Calculated properties

M06-SX run on lithium tetraselenophosphate (Li3PSe4) [I-42m] finished: strong-absorption edge at α = 10 × 10⁴ cm⁻¹ = 3.982 eV, reflectivity at 589 nm = 14.76 %, refractive index at 589 nm = 2.248, imaginary refractive index (589 nm) = 0.000, refractive index at 193 nm = 1.991, imaginary refractive index (193 nm) = 1.408
GGA-PBEsol run on LaYIrZn [F-43m], substitutional Lu on the La site, 1 in 8 finished: energy of substitution = -0.6 eV
r2SCAN+SOC run on Nb4B2SnAs(11-20) surface [P-6m2], 8.3 Å film finished: workfunction = 3.9 eV
HSE run on ordered Ta0.25Nb0.75P [Cm], substitutional Zr on the Ta site (site 2 of 2), 1 in 4 finished: energy of substitution = -0.3 eV
r²SCAN run on L12 Pt3In [Pm-3m], Y substituting for In, 1 in 8 (remark: doubtful) finished: energy of substitution = -2.6 eV
GGA-PBEsol run on Fe3Al2B2(100) surface [Cmmm], 5.8 Å film finished: surface energy γ = 3.1 J m-2
SevenNet-0 (machine-learned potential) run on IrPdZnSn [I-4m2], (100) surface, 8.3 Å film finished: surface energy γ = 0.9 J m-2
r²SCAN run on Nb3WMo6(010) surface [P21/m], 6.7 Å film finished: near-Fermi-level density of states (DOS, window half-width ≈ 0.2 eV) = 0.958 states/eV per atom
GGA-PBEsol run on La2NiTiO6 [P21/c] (remark: doubtful) finished: hole effective mass m_h* harmonically averaged over directions = 0.946 m_0
r²SCAN run on CdS [R3m], P substituting for S (site 3 of 3), 1 in 12 (remark: doubtful: the moment doesn't fit the electron count, so bands are partly filled on this k-mesh) finished: theoretical widest gap in the density of states around E_F = 1.151 eV, theoretical HOMO-LUMO energy gap ΔE_HL = 0.000 eV; vs measured: undoped CdS (wurtzite, zincblende): band gap 2.42 eV (300 K, direct)
optPBE-vdW run on MnFe11Pt2Pd2 [Amm2] finished: near-Fermi-level density of states (DOS, window half-width ≈ 0.4 eV) = 1.226 states/eV per atom, electron spin polarization in an energy window around E_F = -28.01 %, largest atomic spin magnetic moment = 3.194 μ_B
r²SCAN run on cubic pyrochlore calcium pyrotantalate, substitutional Si on the O site (next to 4 Ca), 1 in 28 finished: energy of substitution = 10.6 eV